formula	space group	theory	result
NdFe4P12	#204	DFT (r2SCAN)	unscreened intraband plasma energy 1.57 eV; lowest-energy plasmon 20.45 eV; αs (opaque sample) 57 %; visible light transmittance of a 10 nm film 23 %; average interband ε₂ between 800 and 2500 nm 4.5
Ag7SeF5	#63	DFT (r2SCAN)	Bader partial charge averaged over Ag sites 0.61 e; Bader partial charge averaged over Se sites -0.53 e; Bader partial charge averaged over F sites -0.75 e